{"compound": "AlGaP2", "space_group": "P-4m2", "method": "DFT (LDA)", "remark": "doubtful: it includes the strain energy of another functional's geometry", "ΔE_mix vs. F-43m GaP and F-43m AlP [meV/atom]": 4.350}
{"compound": "Al3GaP4", "space_group": "P-43m", "method": "PBEsol+D3(BJ)", "ΔE_mix vs. F-43m GaP and F-43m AlP [meV/atom]": 2.129}